Simulation summary

TaTi5C3 (#157) was studied in DFT-r2SCAN, where its calculated band-gap energy equals 0.00 eV.
HfSe2 (hafnium diselenide) (#166) was studied in optB88-vdW, where its lowest optical phonon frequency at Γ (imaginary shown as negative) equals 89.08 1/cm.
Cs3K3Br2ClI3 (#8) was studied in PET-OMAD-S (machine-learned potential), where its transverse elastic wave velocity in the polycrystal equals 1.263 km/s and its Debye temperature Θ_D from the average sound velocity equals 119.4 K.
Within DFT-PBEsol, β-beryllium oxide (uniaxial strain ∥ [100]: +3%) is found to have a total (electronic + ionic) dielectric constant of 7.1. Measurements on unstrained BeO (P63mc) find a static permittivity of 6.7 (at 10 GHz).
Ag3AuCu2Sn2 (Amm2) was studied in SevenNet-0 (machine-learned potential), where its mean atomic volume equals 17.9 Å^3/atom.
Within SevenNet-0 (machine-learned potential), SrCaO2 (Pnma) (remark: without LO-TO splitting) is found to have a maximum zone-center phonon frequency (no LO-TO splitting) of 525 1/cm.
Within MACE-MPA-0 (machine-learned potential), ordered TiZn0.75Hg0.25 (#139) is found to have an E_form of -0.14 eV atom⁻¹.
Within DFT-HSE06, PdRh3 (#123) is found to have a calculated band-gap energy of 0.00 eV.
CuNb3O8 (C2/c) was studied in DFT-PBEsol, where its effective mass of electrons equals 1.31 mₑ.
KCd4Sb3 (#123) was studied in DFT-HSE06 (remark: without LO-TO splitting), where its maximum zone-center phonon frequency (no LO-TO splitting) equals 151 1/cm.
Within DFT-r2SCAN, ordered InZr0.5Ti0.5 (#99) is found to have an E_form of -0.09 eV atom⁻¹.
Y2ZrN2 (#166) was studied in r2SCAN+D3(BJ), where its calculated band-gap energy equals 0.00 eV.
Within DFT-PBEsol, Ca3NiAl3Si2 (#189) is found to have a lowest optical phonon frequency at Γ (imaginary shown as negative) of 134.3 1/cm, a basal-plane resistivity due to electron-phonon scattering at 300 K of 28.95 μΩ cm, an e-ph resistivity at 300 K (I ∥ c) of 47.76 μΩ cm, an electron-phonon coupling constant λ of 0.305 and an electron mean free path at 300 K of 8.432 nm.
MgY2F8 (#12) (uniaxial strain ∥ [010]: +1.5%) was studied in DFT-PBEsol, where its total (electronic + ionic) dielectric constant equals 9.3.
HfMoGaC (#164) was studied in DFT-PBEsol, where its resistivity ρ at 300 K equals 32.3 μΩ cm.
Ca2RuNiGe2 (#115) was studied in DFT-HSE06, where its E_form equals -0.56 eV atom⁻¹.